First-principles data

DD-PBE0 on HSE06 geometries predicts that interstitial Zn in zinc-blende SiGe (F-43m) (an ordered alloy, charge +1, spin 1/2, about Td symmetry) has a net spin on all the Ge atoms of 0.34 electrons, a net spin on all the Si atoms of 0.46 electrons and a net spin on all the Zn atoms of 0.20 electrons.